Computed values

According to r²SCAN+rVV10, a full inhibitor layer of aniline (bound by aniline → C6H6N* + ½ H2) on (2×1) oxygen-covered W(110) surface (½ ML in threefold sites) (in-plane cell area 1.70 nm², areal density of 3.5 molecules/nm²) has a mean N-W bond length to the surface of 2.19 angstrom, a mean q_B of the largest adsorbed fragment of each molecule of -0.47 e and a Δμ per cell vs. the uninhibited surface (positive for positive end outward) of 1.04 e Å.